Simulation summary

* amorphous In-Ga-Zn oxide (In:Ga:Zn = 2:1:1), O atom (neighbours Ga at 1.83 Å (which has 4 O), Zn at 1.93 Å (5 O), In at 2.25 Å (6 O)), defect-free, quenched sample 8: DFT-r2SCAN (remark: not checked against measurements; a learned potential made the glass) O 1s binding energy shift in the initial-state approximation, relative to the O mean in the pristine film -0.34 eV
* 4H-SiC (P63mc) with Cd on 6.25% of the Si sites (3.0×10²¹ cm⁻³), periodic array of neutral dopants, site beside 4 C (hexagonal), at the undoped r2SCAN lattice, site symmetry 3m, no spin-orbit coupling: LAK on r2SCAN geometries (remark: not checked against measurements; another form is close in energy, and other methods may prefer it; the conduction band edge is ill-defined) ΔE on doping of the lowest split CBM level (minority spin) -0.011 eV, minority-spin CB edge spectral weight in the lowest split component 22 %, doping-induced shift of the second-lowest level of the split conduction band edge (minority spin) 0.184 eV, spectral weight of the 2nd-lowest sublevel of the split CB edge for minority spin 26 %, change on doping of the energy of the third-lowest level split off the conduction band edge, minority-spin channel 0.520 eV, minority-spin weight of the third-lowest level split from the CBM 31 %
* reactant complex of the gas-phase ligand exchange NiCl2 + SiH3N(CH3)2 → Ni(N(CH3)2)Cl + SiH3Cl, in the S = 1 spin state: PW6B95-D3(BJ)//ωB97X-D3(BJ) (remark: not checked against measurements) ΔH(298 K) relative to separated reactants -112.7 kJ mol⁻¹
* amorphous Ta2O5 surface with OH at an areal density of 4.7 nm⁻², C atom (in C8H20N2OTa; bonded to 3 H and C; C-C 1.52 Å) of the adsorbed product of the step O-Ta(NtBu)(NEt2)2* + H2O → O-Ta(NtBu)(NEt2)(OH)* + HNEt2 (earlier: Ta(NtBu)(NEt2)3 binds at O-H and loses NEt2 as HNEt2), θ = 0.79 nm⁻²: r2SCAN ΔSCF on r2SCAN+rVV10 geometries (remark: its lab check passed, but had no case like this; one small patch, and a learned potential made the glass; the surface is metastable, as it has a lower form; the product may have lower forms) binding energy E_b of the carbon 1s level with respect to the vacuum level of the surface without adsorbates (calibrated to one measured line) 289.72 eV
* polar orthorhombic (Pca21) ZrO2 with Ho on 18.8% of the cation sites and compensating vacancies on 4.69% of the O sites, fully relaxed Zr26Ho6O61 supercell, one special quasi-random structure: r2SCAN+rVV10 (remark: the polar phase is strongly distorted; a more distorted form of the stress-free polar phase is lower) ε_r^S (static, mean) 29.0, static relative permittivity ε_r along the long axis a at constant strain 22.7, ε_b at fixed strain (static) 26.5, static dielectric tensor component ε_33 at fixed strain, with 3 along the polar axis c 37.9
* gaseous MoCl3(NCMe)2, name: bis(acetonitrile)trichloromolybdenum: binary-encounter-Bethe (BEB) theory on G0W0 levels//ωB97X-D3(BJ) (remark: not checked against measurements) total cross section for ionization by electron impact at 50 eV 30.8 Å², total cross section for ionization by electron impact at 70 eV 31.8 Å², total cross section for ionization by electron impact at 100 eV 30.5 Å², total cross section for ionization by electron impact at 200 eV 23.7 Å², total cross section for ionization by electron impact at 500 eV 13.7 Å², total cross section for ionization by electron impact at 1000 eV 8.25 Å²
* CHCHCHCHCCHCH on the Ni/Si-terminated NiSi(010) surface (b < a < c setting): rev-vdW-DF2 (remark: this method missed its lab check) ΔE_form (ref. CH4(g) and H2(g)) 6.79 eV
* gas-phase formation of Al(NH2)3 and HCl from Al(NH2)2Cl and NH3 by protonolysis: ωB97X-D3(BJ) newly formed Al–N bond distance in product 1 1.77 Å, Al-N Mayer BO (bond formed, product 1) 1.17, Hirshfeld stockholder charge on the first product's aluminum atom 0.60 e, r_H–Cl (new bond in product 2) 1.28 Å, Mayer bond order of the new H-Cl bond in the second product 0.99
* gaseous SiMe(NH2)2, name: diamido(methyl)silicon: G0W0@ωB97X-D3(BJ)//ωB97X-D3(BJ) (remark: not checked against measurements) ionization energy of occupied level 13, counted from the highest, degenerate levels grouped 17.1 eV, ionization energy of occupied level 14, counted from the highest, degenerate levels grouped 22.3 eV, ionization energy of occupied level 15, counted from the highest, degenerate levels grouped 26.3 eV, ionization energy of occupied level 16, counted from the highest, degenerate levels grouped 26.9 eV
* Si vacancy near the SiO2/SiC (4H) interface on the polar faces, structure model 3, 5.8 Å from interface 1 toward the 4H-SiC bulk, Si face (0001) of 4H-SiC in contact with SiO2, C-coordinated site, CN = 4: DFT-HSE06 (remark: one site in one model; the defect moves or rebonds away from this site; includes a wider rearrangement of the stack; this method missed its lab check) +1/0 CTL referenced to the VBM of amorphous SiO2 4.50 eV, trap depth below the conduction band of amorphous SiO2, +1/0 transition 2.97 eV
* a-InZnO (In:Zn = 5:1), O atom (bonded to 3 In and 1 Zn; 2.78 Å from the defect) at an O vacancy holding one H (charge -1; as H on metal; the missing O was bonded to 3 In; nearest metals In at 1.7 Å, In at 2.0 Å, In at 2.3 Å, In at 2.9 Å and Zn at 3.4 Å): HSE06 on r2SCAN geometries (remark: such values missed their lab check; a learned potential made the glass; the structure isn't a minimum in HSE06; it may ionize in a larger cell; metals trap two of the electrons, and in HSE06 such forms are almost never as stable as charge +1) ¹⁷O quadrupole coupling C_Q (eQV_zz/h) 1.74 MHz
* MgZn3Se4 (space group P-43m), Cu on Mg's site, an ordered alloy: r2SCAN with HSE06 band edges (remark: less sure for a partly filled d or f shell; the host's gap may be too narrow; this method missed its lab check) donor level (1+/0) above E_v 0.38 eV, donor level (1+/0) below E_c 2.26 eV, acceptor level (0/1−) above E_v 1.00 eV, acceptor level (0/1−) below E_c 1.64 eV
* bare monoclinic HfO2(-111), C atom (bonded to 3 H and N; C-N 1.46 Å) of intact adsorbed Sn(NMe2)4, coverage 0.76 per nm²: PBEsol ΔSCF on r2SCAN+rVV10 geometries (remark: not checked against measurements) ΔBE(C 1s) relative to C bound to 3 H and N in TDMASn vapor -0.16 eV
* amorphous In-Ga-Zn oxide (In:Ga:Zn = 2:3:1), H on metal at an O vacancy holding one H (charge -1; with two electrons trapped on metals): LAK on r2SCAN geometries (remark: such values missed their lab check, which had only other elements; a learned potential made the glass; some sites may ionize in a larger cell; some sites aren't minima in HSE06; some sites include a lasting rearrangement of the glass; most sites are probably less stable than at charge +1) mean magnitude of the nuclear quadrupole coupling constant C_Q of ²H over the 11 sites bonded to 1 In and 1 Ga 0.070 MHz, mean magnitude of the nuclear quadrupole coupling constant C_Q of ²H over the 3 sites bonded to 1 In and 1 Zn 0.044 MHz
* indium substituted for aluminum near the interface of amorphous Al2O3 with the (001) face of bixbyite In2O3, 5.7 Å into the amorphous Al2O3 from interface 1, at a site bonded to 6 O, Fermi level at the VBM of bixbyite In2O3, against tetragonal In and fcc Al: HISS (remark: one site in one model; a hybrid's energy for a metal is a doubtful reference; not checked against measurements) E_form(q = 0) 5.17 eV
* Mn substituting for Co at the Σ9 (221)[1-10] symmetric tilt grain boundary in fluorite CoSi2, one solute atom per 1.27 nm²: RPBE (remark: not checked against measurements; a lower, rearranged form isn't counted) impurity segregation energy at the most favourable site with respect to a substitutional lattice site in bulk CoSi2 (negative = exothermic) -0.55 eV
* a Si dangling bond (backed by three Si) near the interface of SiO2 on Si0.75Ge0.25(001) strained to Si, 0.8 Å into the Si0.75Ge0.25 from interface 2, total charge 0, reaction: Si• + HF → Si-F + H: LC-ωPBE (remark: one path at one site in one model; not checked against measurements) reaction energy at infinite separation of reactants and products 0.28 eV
* GaN (wurtzite), Li content 4.17% and Hf content 8.33% of cation sites, 0 GPa, one Ga42Hf4Li2N48 quasirandom supercell, spatially uniform +P to −P switching through P6_3/mmc: DFT (LDA) (remark: not checked against measurements) ΔE_sw (switching barrier) 359.1 meV per formula unit, reaction energy of polarization switching, E_final − E_initial, without dopant rearrangement -0.5 meV per formula unit, ferroelectric polarization P_s along c, half of the total reversal 2P_s 132.0 μC/cm2
* 2H-WS2 (space group P63/mmc), interstitial Mo: DFT-HSE06 (remark: a lower state may be missing; this method missed its lab check on levels) zero-phonon energy for electron capture at a centre of charge +2 1.12 eV, Franck-Condon shift d_FC for capture of an electron by a center of charge +2 0.07 eV, PL band maximum ħω_max for radiative capture of a CBM electron in charge state +2 1.05 eV, emission FWHM at 300 K for electron capture in charge state +2 0.14 eV
* a-InGaO (In:Ga = 1:2), O atom (neighbours Ga at 1.83 Å (which has 4 O), Ga at 1.84 Å (4 O), In at 2.16 Å (4 O); 3.11 Å from the defect) at an O vacancy holding one H (charge 0; as H on metal; the missing O was bonded to 1 In and 2 Ga; nearest metals Ga at 1.7 Å, In at 2.1 Å, Ga at 2.4 Å, In at 3.0 Å and Ga at 3.6 Å): DFT-r2SCAN (remark: a learned potential made the glass; it may ionize in a larger cell; this form is never the stable one in HSE06) spin-up minus spin-down s-electron count in the atomic PAW sphere 0.006 electrons, on-site p spin magnetisation within the PAW radius 0.032 electrons
* Cl_O in amorphous In-Ga-Zn-O (In:Ga:Zn = 3:1:1), In–O bond distances of 2.06, 2.06 and 2.17 Å at this oxygen site before the defect is introduced: HISS (remark: a learned potential made the glass; not checked against measurements; one site in one model; one of its charges may have a lower form; includes a lasting rearrangement of the glass) transition level (1+/1−) below E_c -0.53 eV
* gas-phase abstraction Pt(MeCp)(CH3)3 + O → Pt(cyclo[C(CH2)CHCHCHCH])(CH3)3 + OH: ωB97M-V//ωB97X-D3(BJ) (remark: this method missed its lab check on transition metals' reaction enthalpies) ΔH of reaction at 298 K -42.7 kJ mol⁻¹, ΔG of reaction at 100 °C and 1 bar -52.3 kJ mol⁻¹, ΔG of reaction at 200 °C and 1 bar -55.6 kJ mol⁻¹, ΔG of reaction at 300 °C and 1 bar -59.2 kJ mol⁻¹, ΔG of reaction at 400 °C and 1 bar -62.9 kJ mol⁻¹
* polar orthorhombic (Pca21) Hf0.5Zr0.5O2 with La on 6.25% of the cation sites and Cl on 3.12% of the anion sites, zero pressure, single Hf15Zr15La2O62Cl2 SQS realization, lowest switching path found with all atoms free to move independently, 32 f.u.: HSE06 on r2SCAN+rVV10 geometries (remark: not checked against measurements) ΔE_sw (switching barrier) 44.7 meV per formula unit
* Nb_4 on clean Si(100)-p(2×2) with buckled dimers, most stable configuration found, no reaction with the surface: r2SCAN+rVV10 (remark: this method missed its lab check; an atom lies within the surface; rests on an intact structure that is metastable against reacting with the surface; the flat form isn't level) energy cost of dividing into two surface-bound clusters with 2 and 2 atoms 1.63 eV
* zinc-blende GaAs (space group F-43m), Ga on As's site next to Si on As's site, charge +1, spin 1, about Cs symmetry, nucleus: Si with 4 Ga at 2.36 to 2.45 Å, part of the defect, 4.05 Å from the atom with the most spin: DFT-HSE06 (remark: the ground state is unsure; the isotropic part lacks core polarization) eigenvalue of A(²⁹Si) closest to zero -0.34 MHz, intermediate-magnitude principal value of the ²⁹Si hyperfine tensor -1.44 MHz, largest-magnitude principal value of the ²⁹Si hyperfine tensor 1.55 MHz
* hydroxylated α-Al2O3(0001), with 15.3 bridging OH per nm², band of the rock of SiH2 bonded to Cl and O (mixed with the antisymmetric Al-O stretch of O bonded to two Al and Si; one mode per cell) at the reacting site after the step O-H* + SiH2Cl2 → O-SiH2Cl* + HCl, 1.4 nm² cell: r2SCAN+rVV10 (remark: not checked against measurements; the product may have lower forms) surface-normal component of the infrared intensity per cell 1.8 km/mol
* interfacial In dangling bond backed by two As and one O, with H added, in Al2O3 on In-terminated InAs(001), in InAs, 0.5 Å from the lower cation-terminated InAs(001)/Al2O3 interface (no. 2): DFT-r2SCAN (remark: one site in one model; a nearby site is lower; a lower state of another sort isn't counted; a lower structure may be missing; not checked against measurements) passivation reaction energy relative to H2 molecules, with the Fermi level at InAs midgap (negative if exothermic) 0.68 eV
* amorphous In-Ga-Zn-O (In:Ga:Zn = 4:1:1), In atom (bonded to 4 O at 2.03 to 2.20 Å), defect-free, melt-quenched sample 6: HSE06 on r2SCAN geometries (remark: such values missed their lab check, which had only other elements; a learned potential made the glass; the sign means little, as η is near 1) C_Q (e²qQ/h) of ¹¹⁵In -320 MHz
* EtOH adsorbed on bare monoclinic ZrO2(001), associative (non-dissociative) adsorption at 0.93 nm⁻²: r2SCAN+rVV10 (remark: the surface is metastable, as it has a lower form; at best metastable, as a reacted form is lower in r2SCAN+rVV10) adsorbate charge state from Bader charge analysis (net charge, electron gain negative) 0.03 e, E_vac(after adsorption) − E_vac(before adsorption) -0.82 eV
* Mn substituting for Si at the coincidence interface of tetragonal MoSi2(110) with Si-terminated 3C-SiC(111), A = 0.71 nm² per solute, coincidence lattice of 4:9 surface meshes, azimuthal rotation 0.1°, SiC strained by -2% and -2.3%: DFT-PBEsol (remark: the same calculation in r2SCAN missed its lab check; an idealized interface, with no sites tried inside the SiC) solute-induced change in the work of separation per solute atom in the Rice-Wang model, solute on the MoSi2 side after fracture (negative = embrittling) -0.23 eV
* otherwise clean Si0.5Ge0.5(001)(2×1) of an unrelaxed epilayer lattice-locked to silicon, −2.0% biaxial strain, reaction SiHCl* → SiCl* + H* (decomposition of an adsorbed fragment; the group's H moves to a surface Ge atom that is bonded to its site) bridging neighbouring atoms of two dimers in one row (Si and Si), slab model with a 2.36 nm² lateral cell: r2SCAN+rVV10 (remark: one random arrangement of the alloy; the reference surface relaxed to a lower form) zero-point energy correction to the activation energy -0.09 eV, difference in zero-point energy between products and reactants (products minus reactants) -0.03 eV
* amorphous In-Ga-Zn oxide (In:Ga:Zn = 1:4:1), Ga atom (bonded to 4 O at 1.81 to 1.92 Å) (the lower in coupling of 2 such), defect-free, quenched sample 3: DFT-r2SCAN (remark: such values missed their lab check; a learned potential made the glass) C_Q (e²qQ/h) of ⁷¹Ga -19.6 MHz, asymmetry parameter η of the electric field gradient tensor 0.69